{"compound": "Fe2PdS6", "space_group": "P21/c", "method": "r2SCAN+rVV10", "density [g/cm³]": 5.26, "energy above competing phases [meV/atom]": 76, "cohesive energy [eV/atom]": 4.06, "states at Fermi level [per eV per atom]": 0.36}
{"compound": "Rh2GaGe2", "space_group": "P-3m1", "method": "r2SCAN", "density [g/cm³]": 8.87, "energy above competing phases [meV/atom]": 76, "cohesive energy [eV/atom]": 4.72, "states at Fermi level [per eV per atom]": 0.24}
{"compound": "CaMgSn2O6", "space_group": "R3", "method": "r2SCAN+rVV10", "density [g/cm³]": 5.55, "energy above competing phases [meV/atom]": 47, "cohesive energy [eV/atom]": 5.24}
{"compound": "Sr3Pd2As3", "space_group": "Cmcm", "method": "r2SCAN", "density [g/cm³]": 5.91, "energy above competing phases [meV/atom]": 28, "cohesive energy [eV/atom]": 3.88, "states at Fermi level [per eV per atom]": 0.29}